1. wurtzite SiC, neutral Liᵢ defect, Si-rich limit, 36-atom supercell: DFT (r2SCAN) (remark: doubtful: it includes the strain energy of another functional's geometry) formation energy 3.3 eV